DFT results

ScMoN3 (space group Cmcm) by PBEsol => ΔEf -0.9 eV atom⁻¹
lithium orthotellurate (space group R3̄) by PBEsol => ΔEf -1.8 eV atom⁻¹
Bi₂Mg₂S₄IBr (space group Cm) by r2SCAN+D3(BJ)-ATM (remark: doubtful: it includes the strain energy of another functional's geometry) => ΔEf -1.1 eV atom⁻¹
AlIn₅P₄Sb₂ (space group P3m1) by r2SCAN+D4 => ΔEf -0.3 eV atom⁻¹
Cu₄MgTe₂Se₃ (space group P1) by AM05 (remark: doubtful: it includes the strain energy of another functional's geometry) => ΔEf -0.2 eV atom⁻¹
Hf₄O (space group Pm3̄m) by PBEsol => ΔEf -1.1 eV atom⁻¹
CuNi4AlP (space group P4/mmm) by rVV10 => ΔEf -0.4 eV atom⁻¹
ZrLuYP₃ (space group Cmcm) by r2SCAN => ΔEf -1.7 eV atom⁻¹
AlInPAs (space group Cm) by HSE06 => ΔEf -0.5 eV atom⁻¹
Bi₂La₃Se (space group Immm) by HSE06 => ΔEf -1.6 eV atom⁻¹
AlIrMoW (space group Pmmm) by r2SCAN+SOC => ΔEf -0.3 eV atom⁻¹
ScCaAs (space group P4/nmm) by r2SCAN => ΔEf -1.1 eV atom⁻¹
TiZr₂NbN₄ (space group Pmm2) by mBEEF (remark: doubtful: it includes the strain energy of another functional's geometry) => ΔEf -1.6 eV atom⁻¹
ZrTi4MoN6 (space group P3m1) by optB88-vdW (remark: doubtful: it includes the strain energy of another functional's geometry) => ΔEf -1.7 eV atom⁻¹
SnMnRb₂S₄ (space group I4̄2m) by r2SCAN+rVV10 => ΔEf -1.2 eV atom⁻¹
Sn₂MgGeO₄ (space group I4mm) by r2SCAN+rVV10 => ΔEf -1.6 eV atom⁻¹
ScV3N4 (space group Cmmm) by HSE06 => ΔEf -1.3 eV atom⁻¹
GaAl3N2As2 (space group P3m1) by PET-OMAD-S (machine-learned potential) => ΔEf -0.4 eV atom⁻¹
RhTi₆Te₂ (space group P6̄2m) by r2SCAN => ΔEf -0.6 eV atom⁻¹
Ga₂PBi (space group I4̄2d) by HSE06 (remark: doubtful: it includes the strain energy of another functional's geometry) => ΔEf -0.2 eV atom⁻¹
TaSnSe2 (space group P-6m2) by PBEsol => ΔEf -0.7 eV atom⁻¹
Ba₃SrAsBiO (space group Imm2) by r2SCAN => ΔEf -1.8 eV atom⁻¹
chalcopyrite SnMgP₂ by r2SCAN => ΔEf -0.4 eV atom⁻¹
LaTaPO (space group P4/nmm) by HSE06 => ΔEf -2.1 eV atom⁻¹
AlGaZnNi (space group F4̄3m) by r2SCAN => ΔEf -0.1 eV atom⁻¹
ordered Na₀.₂₅K₀.₇₅Br (space group Cmmm) by LAK => ΔEf -2.1 eV atom⁻¹
Zr2Pt2AlSb (space group I-42d) by PBEsol => ΔEf -1.0 eV atom⁻¹
Na6OTe2 (space group Fm-3m) by PBEsol => ΔEf -1.0 eV atom⁻¹
V3Mo2Pd (space group P4/mmm) by PET-MAD-S 1.6 (machine-learned potential) => ΔEf -0.2 eV atom⁻¹
AlPtFeMn (space group F4̄3m) by r2SCAN => ΔEf -0.5 eV atom⁻¹
Ru₆ZrHf₂Sc₃ (space group Immm) by vdW-DF2 => ΔEf -0.8 eV atom⁻¹
Sr₂Ba₃N₂S₂ (space group Cm) by PBEsol => ΔEf -1.2 eV atom⁻¹